Calculated properties

Crystal & Symmetry & Theory & Computed bandgap [eV] \\
\hline
C₁₃H₁₂Cl₂N₄OPb & P1̄ & HSE06 hybrid DFT & 3.16 \\
WMo₂ & C2/m & r2SCAN meta-GGA & 0.00 \\
K₃NiNp₂O₉ & P3̄m1 & HSE06 hybrid DFT & 1.23 \\
zirconium monotelluride & P4/nmm & HSE06 hybrid DFT & 0.00 \\
NaGaSiS₄ & Cmcm & r2SCAN meta-GGA & 2.28 \\
RuCl2F5 & P-1 & r²SCAN+rVV10 & 0.00 \\
YbMnF₅ & C2/c & HSE06 hybrid DFT & 2.32 \\
Cs₂BaCo₂O₆ & C2/m & HSE06 hybrid DFT & 2.37 \\